formula & symmetry & theory & remark & E_form [eV per atom] \\
\hline
Co5Cu3 & R-3m & SevenNet-0 (machine-learned potential) & - & 0.1 \\
LiNbRhGa & F-43m & rSCAN & - & -0.6 \\
TmBi2O4Cl & P4/mmm & SevenNet-l3i5 (machine-learned potential) & - & -2.1 \\
Ga2Al2NP3 & Cm & DFT-LDA & doubtful: it includes the strain energy of another functional's geometry & -0.6 \\
Pb2YNbO6 & C2/m & DFT (PBEsol) & - & -2.4 \\
Ba2Ir4In3Ga & P-4m2 & TM & - & -0.2 \\
In2Ga4Te5Se & Cm & DFT-LDA & doubtful: it includes the strain energy of another functional's geometry & -0.3 \\
YCoFeGe2 & I-4m2 & AM05 & - & -0.6 \\